Calculated properties

DFT (r2SCAN) predicts that a neutral missing Mg atom in monoclinic Ag4Mg8ZnAl3Te16 in Pm, #6 (Mg-rich conditions) has a formation energy E_f of 3.36 eV.

r2SCAN+U gives a neutral Ni vacancy in Ni5MnO6 in C2/m (Ni-rich) a formation energy E_f of 1.43 eV.

r2SCAN+rVV10 gives a neutral missing S atom in orthorhombic Y4BiS2 in Cmcm, #63 (S-rich conditions) a formation energy E_f of 5.04 eV.

r2SCAN+rVV10 gives a neutral missing Zn atom in orthorhombic Ra3ZnTe4 in Pnma, #62 (Zn-rich conditions) a formation energy E_f of 2.03 eV.

hybrid DFT (HSE06) predicts that a neutral missing Te atom in orthorhombic Be9Zn3As4Te6 in C222, #21 (Te-rich conditions) has a formation energy E_f of 4.56 eV.

DFT (r2SCAN) predicts that a neutral missing O atom in monoclinic CuAl3O6 in Cm, #8 (O-rich conditions) has a formation energy E_f of 1.65 eV.

DFT (r2SCAN) gives a neutral missing N atom in trigonal Li18Zr9AsN17 in P3m1, #156 (N-rich conditions) a formation energy E_f of 3.96 eV.

hybrid DFT (HSE06) gives a neutral missing O atom in monoclinic Mg4W3TeO16 in P2, #3 (O-rich conditions) a formation energy E_f of 2.26 eV.